LiNaTe(001) surface (space group Pnma), film 8.3 angstroms in thickness / HSE06 hybrid DFT / γ_surf 0.34 J/m2
Pt5Al (space group P4/mmm), (110) surface, 9.8 Å film / PET-OMat-S (machine-learned potential) / γ_surf 1.73 J/m2
Ag₃GaMgZn(100) surface (space group P2₁/m), film 14.8 angstroms in thickness / PET-OMat-S (machine-learned potential) / γ_surf 0.77 J/m2
Np (space group P4/nmm), (100) surface, 11.4 Å film / WC (remark: doubtful: it includes the strain energy of another functional's geometry) / γ_surf 2.17 J/m2
As₅GaIn₄(100) surface (space group I4̄), film 19.0 angstroms in thickness / GGA-PBEsol / γ_surf 0.79 J/m2
BaNiSb(001) surface (space group P2₁3), film 3.4 angstroms in thickness / HSE06 hybrid DFT (remark: doubtful: it includes the strain energy of another functional's geometry) / γ_surf 0.60 J/m2
F₃Nb₂O₂(001) surface (space group C2/c), film 10.7 angstroms in thickness / HSE06 hybrid DFT (remark: doubtful: it includes the strain energy of another functional's geometry) / γ_surf 0.80 J/m2
Al2Se3 (space group Imm2), (110) surface, 18.1 Å film / PET-OMat-S (machine-learned potential) / γ_surf 0.33 J/m2